Computed values

| crystal | space group | functional | DOS at EF [per eV per atom] |
|---|---|---|---|
| Sc6MgSn | P4/mmm | r2SCAN | 0.75 |
| SrMgIn2 | P4/mmm | r2SCAN | 0.31 |
| Ti2Nb3Mo2 | C2/m | r2SCAN | 1.13 |
| EuReO4 | Cmcm | r2SCAN | 0.82 |
| Y7AlS5 | Cmcm | r2SCAN | 0.54 |
| AuSc4N3 | P63/mmc | r2SCAN | 0.34 |
| LaRhAsN | P4/nmm | r2SCAN | 0.37 |
| AgSnSe | P21/c | r2SCAN+rVV10 | 0.16 |
| PdPt9Sn2 | P4/mmm | r2SCAN | 1.01 |
| SrLa2YRu | P4/mmm | r2SCAN | 0.89 |
| ordered LaPd2Ge0.5Si1.5 | P-4m2 | r2SCAN | 0.51 |
| ZrNb | Pmmn | r2SCAN | 1.30 |
| MgZr4Te8 | C2/m | r2SCAN+rVV10 | 0.40 |
| YPdPt4Al2 | I4/mmm | r2SCAN | 0.20 |
| Co3NiB4 | Pm | r2SCAN | 0.37 |
| La4Ni3Ge12 | Pmm2 | r2SCAN | 0.29 |
| Y2ZnInAl | P21/m | r2SCAN | 0.53 |
| La3Pt7Cu2 | R-3m | r2SCAN | 0.54 |
| Ti3FePd12 | P4/mmm | r2SCAN | 0.13 |
| Sc2HfN3 | P-3m1 | r2SCAN | 0.17 |
| HfNbSn | P4/nmm | r2SCAN | 0.43 |
| Cu6Se2S | C2/m | r2SCAN | 0.11 |
| Zr2Pt4Al3 | Cmce | r2SCAN | 0.50 |
| Ca3Pd2Al3 | Pnma | r2SCAN | 0.48 |